Calculated properties

We ran r2SCAN-D4/SMD//B3LYP-D4 on aqueous In-N scission with HCl as the etching species (In(OH)2(H2O)-NH2 cluster for InN) (3 additional explicit water molecules, 1 M preassociated etchant, incoming ligand binds to the metal first) (remark: this method missed its lab check; the metal has fewer neighbors than in many solids, so may react far more easily than its film; the metal may hold too few waters; ωB97M-V's barriers on metals are below measured ones) and found that its ΔG‡(25 °C, largest rise from reactants or any earlier minimum) is 51.7 kJ/mol and its log₁₀(k_TST/s⁻¹) per bond (25 °C, [preassociated etchant] = 1 M) is 3.7.
When Zn on Si's site next to interstitial C in diamond cubic Si [Fd-3m] (net spin 1 μB at charge +1 and 0 μB at charge 0) is calculated with r2SCAN (remark: it has rearranged away from the named sites; the same atoms are lower as another defect), the mass-weighted displacement ΔQ between charge states +1 and 0 is 4.32 amu^½ Å and the maximum displacement of any atom between the q = +1 and q = 0 geometries is 0.45 Å.